DFT results

We ran MACE-MPA-0 (machine-learned potential) on Cd3ZnS2Se2 (space group No. 156) and found that its formation energy is -0.65 eV per atom. We ran LAK on YAlO3 (space group Pnma) (remark: doubtful: it includes the strain energy of another functional's geometry) and found that its formation energy is -3.66 eV per atom. Measurements on it find a formation enthalpy of -1813.4 kJ/mol (perovskite, 298 K). We ran SCAN on a sheet of Sn2SO (+1% biaxial strain in its plane) (remark: doubtful) and found that its ionization potential is 5.37 eV. When GaVO4 (gallium vanadate) (space group No. 65) (at p = 15 GPa) is calculated with DFT (PBEsol), the longest distance from O to its first shell of neighbours is 1.969 Å and the change in volume is -6.208 %. We ran PET-OMAD-S (machine-learned potential) on Ga8PAs6Sb (space group No. 25) (biaxially strained by +2% in the (001) plane) and found that its volume is 23.5 Å³ per atom. We ran DFT (PBE) on LaCuHf2O6 (space group P4/mmm) (on the lattice of LaCuTi2O6) (remark: doubtful) and found that its calculated smallest direct gap is 1.217 eV. When a two-dimensional crystal of NiSBr (uniaxial ε = +1.5% along the shortest lattice translation) is calculated with DFT-LDA, the density of states within about 0.2 eV of the Fermi level is 0.644 states/eV per atom, the energy relative to the unstrained cell is 1.400 meV/atom and the uniaxial stress, positive in tension is 1.287 N/m. We ran DFT (PBE) on Pt4GeSi3 (space group Pm) (remark: doubtful: it includes the strain energy of another functional's geometry) and found that its formation energy is -0.58 eV per atom.